{"formula": "wurtzite HgTe", "sg": "P63mc", "xc": "PBEsol", "incompressibility [GPa]": 42, "expt.": "HgTe (zincblende, F-43m): bulk modulus 47.5 GPa (low-temperature limit)"}
{"formula": "tetragonal HgCoPb2O4", "sg": "P4/mmm, #123", "xc": "PET-OMat-S (machine-learned potential)", "V/N [Å3/atom]": 19.1}
{"formula": "orthorhombic Ni3Pt2Fe3", "sg": "Pmmm, #47", "case": "[100]–[010] shear strain: +3%", "xc": "PET-OMat-S (machine-learned potential)", "E_strained − E_unstrained [meV/atom]": 4.236, "shearing stress (τ) [GPa]": 3.631}
{"formula": "rhombohedral graphite (C)", "sg": "R-3m", "case": "+1% biaxial strain in the (0001) plane", "xc": "LDA", "remark": "without LO-TO splitting", "highest phonon wavenumber at q = 0 (without LO–TO splitting) [1/cm]": 1539, "expt.": "unstrained C (diamond, Fd-3m): highest zone-centre phonon 1332 cm⁻¹ (single crystal, Raman)"}
{"formula": "ZnIn4GeN6", "sg": "Cm", "xc": "SevenNet-0 (machine-learned potential)", "V/N [Å3/atom]": 14.6}
{"formula": "B5N2P3", "sg": "Imm2", "case": "+3% biaxial strain in the (010) plane, other dimensions held", "xc": "PBEsol", "theoretical bandgap [eV]": 0.63}
{"formula": "tetragonal Pb2ZrTiO6 (lead zirconate titanate 50/50)", "sg": "P4mm, #99", "case": "[100] axis strained by +1.6%, remaining dimensions unchanged", "xc": "PET-OMat-S (machine-learned potential)", "E_strained − E_unstrained [meV/atom]": 2.488, "uniaxial stress σ (positive in tension) [GPa]": 3.411}
{"formula": "orthorhombic SnTiPb2O6", "sg": "Pmm2, #25", "case": "keeping the Pb2ZrSnO6 lattice", "xc": "PBEsol", "theoretical bandgap [eV]": 1.90}
{"formula": "monoclinic Ge3Si5C4", "sg": "Pm, #6", "case": "biaxial ε_∥ = +1.2%, (100) plane", "xc": "r²SCAN", "distance from silicon to the furthest atom in its first coordination sphere [Å]": 2.481, "strain perpendicular to the (100) plane [%]": -1.013}
{"formula": "monoclinic GeSi5N8", "sg": "Pm, #6", "case": "uniaxially strained by -1% along [100]", "xc": "PET-OMat-S (machine-learned potential)", "E_strained − E_unstrained [meV/atom]": 0.981, "uniaxial stress σ (positive in tension) [GPa]": -2.810}
{"formula": "orthorhombic GeSi2O6", "sg": "C222, #21", "case": "uniaxially strained by -1% along [001]", "xc": "PET-OMat-S (machine-learned potential)", "E_strained − E_unstrained [meV/atom]": 0.352, "uniaxial stress σ (positive in tension) [GPa]": -0.769}
{"formula": "In2PO5", "sg": "P-1", "case": "-0.5% biaxial strain in the (001) plane", "xc": "MACE-MPA-0+D3(BJ) (machine-learned potential)", "E_strained − E_unstrained [meV/atom]": 0.413, "half-trace of the in-plane stress tensor (compression negative) [GPa]": -1.046}